Calculated properties

La2AgGa in Fm-3m | HSE06 | calculated band-gap energy: 0.00 eV
Ag₂Mn₂NiO₆ in R3, no. 146 | PBEsol | calculated band-gap energy: 0.74 eV
Ti3TeSe in Cmcm, on the lattice of V3TeSe | LDA (remark: doubtful) | near-Fermi-level density of states (DOS, window half-width ≈ 0.2 eV): 0.610 states/eV per atom
BaHf₂O₆Sr in P4/mmm, no. 123 | PET-MAD-S 1.6 (machine-learned potential) | cell volume per atom: 14.2 Å³ per atom
GaIn₃Lu₄ in P4/mmm, no. 123 | PBEsol | cell volume per atom: 23.0 Å³ per atom
Fr₂H₆Sn in P-3m1, no. 164 | HSE06 | calculated band-gap energy: 2.29 eV
Sc4CoRh5Sn4 in Pm | HSE06 (remark: doubtful: the average over energy may be far from the value at the Fermi level itself, and can even change the other way) | near-Fermi-level density of states (DOS, window half-width ≈ 0.4 eV): 0.314 states/eV per atom
Be4CdSe2Te3 in R3m | HSE06 | calculated minimum direct energy gap: 2.768 eV | hole eff. mass (directional harmonic avg.): 0.337 m0